Simulation summary

clean Ru(0001) vs. SiOCH modelled as methylated a-SiO$_{2}$ with 2.8 Si-CH$_{3}$/nm² and 1.4 OH/nm², initial uptake of tricarbonyl(trimethylenemethane)ruthenium after the inhibitor butylphosphonic acid (100 Pa; a layer with a one-molecule gap in each cell wherever it stays, which leaves SiOCH with none), precursor pressure of 10 Pa by transition-state theory on r2SCAN+rVV10 (no better than guessing on published processes) (remark: this method missed its lab check on sticking probabilities; first steps on ideal surfaces, not a film's selectivity; one patch of a glass that a learned potential made; the limits are for a further step that takes 1 s or no time; the slab may have a lower form; this approach missed its lab check on selectivity; uptake on Ru(0001) is rough; uptake on SiOCH may be too low) → lower limit of log10 of the uptake rate on Ru(0001) over that on SiOCH (250 °C) -10.1, upper limit of log10 of the uptake rate on Ru(0001) over that on SiOCH (250 °C) -8.7